Calculated properties

Formula, Symmetry, System, Theory, Remark, Isotropic ¹¹⁵In hyperfine coupling a [MHz], Axial ¹¹⁵In hyperfine coupling b (A∥ = a + 2b) [MHz]
bixbyite In2O3, No. 206, "V_In-N_O associate, charge 0, spin 1, on the In site with 6 O at a mean 2.19 Å, about C1 symmetry, nucleus: In with 5 O at 2.12 to 2.16 Å, 3.42 Å from the atom with the most spin", DD-PBE0 on HSE06 geometries, the isotropic part lacks core polarization, 25.2, 3.24